- orthorhombic GeSi3 (No. 63), uniaxial [001] strain of +3%: GW (G₀W₀@PBEsol) theoretical band gap 0.7 eV
- monoclinic ZrTi3O8 (No. 3), uniaxial [001] strain of -1.6%: HSE03 theoretical band gap 4.2 eV